Task: estimate the DFT (PBE) result for the ordered NbAs0.5P0.5 (010) surface (Imm2) (5.1 Å thick film).
Answer: electronic density of states near the Fermi level (within about 0.2 eV) 0.934 states/eV per atom

Task: estimate the DFT (PBEsol) result for substitutional tungsten on the antimony site (W_Sb) in TaSbO5 (Amm2) (sublattice concentration 1/4) (remark: doubtful).
Answer: net magnetic moment of the simulation cell (spin only) 0.000 Bohr magnetons and maximum local spin moment 0.000 Bohr magnetons

Task: estimate the DFT (PBE) result for an isolated sheet of ordered WTe1.25Se0.75 (remark: doubtful: it includes the strain energy of another functional's geometry).
Answer: alloy formation energy referenced to the corresponding WTe2 and WSe2 sheets -0.324 meV atom⁻¹

Task: estimate the DFT (r2SCAN) result for a (100) slab of PaSb2 (protactinium antimonide) (P4/nmm) (8.6 Å thick film).
Answer: surface energy γ 0.98 J m⁻²

Q: What does DFT (PBEsol) give for Ge substituting for In in wurtzite InN (P63mc) (1 in 18)?
A: The substitutional energy is -0.33 eV.

Q: What does DFT (PBEsol) give for the (001) surface of CaI2 (Pnnm) (4.5 Å film)?
A: The valence band maximum below the vacuum level is 6.78 eV.

Q: What does HSE03 give for Se substituting for S in FeIn2S4 (I41/amd) (1 in 16)?
A: The net magnetic moment of the simulation cell (spin only) is 16 Bohr magnetons and the maximum local spin moment is 3.359 Bohr magnetons.

Task: estimate the MACE-MPA-0+D3(BJ) (machine-learned potential) result for a neutral Zn vacancy in Zn2SiO4 (I-42d) (28-atom cell, from the pure elements).
Answer: ΔEf 5.89 eV

Q: What does MACE-MPA-0 (machine-learned potential) give for the (100) surface of LaLuO3 (Pnma) (6.0 Å film)?
A: The surface energy γ is 1.06 J m⁻².

Task: estimate the DFT (LDA) result for the w-BN (10-10) surface (6.6 Å thick film).
Answer: electron affinity 1.71 eV
In the lab, BN (cubic, F-43m) shows an electron affinity of -0.3 eV.

Q: What does DFT (r2SCAN) give for Cd2SSe (Cm)?
A: The calculated maximum bandgap in the neighbourhood of the Fermi energy is 1.244 eV and the calculated E_gap (HOMO-LUMO) is 1.244 eV.

Q: What does DFT (PBE) give for the (100) surface of rutile GeO2 (P42/mnm) (4.4 Å film)?
A: The valence band maximum below the vacuum level is 8.53 eV.

Task: estimate the DFT (LDA) result for W2MoSiGe5 (C2).
Answer: mean atomic volume 14.3 A^3/atom

Q: What does PET-MAD-S 1.6 (machine-learned potential) give for a (110) slab of hawleyite (CdS) (14.5 Å thick film)?
A: The surface energy γ is 0.46 J m⁻².

Task: estimate the DFT (r2SCAN) result for a (100) slab of Ni2B (nickel boride) (I4/mcm) (7.5 Å thick film).
Answer: electronic density of states near the Fermi level (within about 0.2 eV) 0.645 states/eV per atom

Q: What does DFT (PBEsol) give for Ge substituting for Ga in ScInGa2O6 (P-3m1) (1 in 6)?
A: The unit-cell parameter a is 3.330 Å, the c-axis lattice parameter is 11.87 Å, the mean dopant-site bond length (CN = 5) is 1.874 Å and the lattice volume change on a per-atom basis is 1.008 %.